First-principles data

formula, space group, case, functional, remark, smallest-magnitude principal value of the ¹⁷O hyperfine tensor [MHz], intermediate-magnitude principal value of the ¹⁷O hyperfine tensor [MHz], oxygen-17 hyperfine interaction tensor eigenvalue farthest from zero [MHz], core contribution to the ¹⁷O Fermi contact term [MHz]
monoclinic zirconia, #14, "point defect Pd(Zr), charge +1, spin 1/2, about C1 symmetry, nucleus: O with 1 Pd at 1.97 Å and 3 Zr at 2.18 to 2.32 Å, 3.97 Å from the atom with the most spin", hybrid DFT (HSE06), "a lower, rearranged state exists", -0.09, 2.98, 10.2, -1.40